Calculations on MgPtF6 (R-3) with r2SCAN yield a density of 5.65 g/cm³, an energy above the lowest-energy combination of other phases of -85 meV per atom and a cohesive energy per atom of 4.01 eV per atom.